First-principles data

Task: estimate the DFT (PBEsol) result for orthorhombic Cd₇S₄Se₃ in No. 44.
Answer: formation energy per atom -0.61 eV per atom

Task: estimate the SCAN+rVV10 result for orthorhombic ordered Sr₀.₇₅Ca₀.₂₅Se in No. 65.
Answer: formation energy per atom -2.32 eV per atom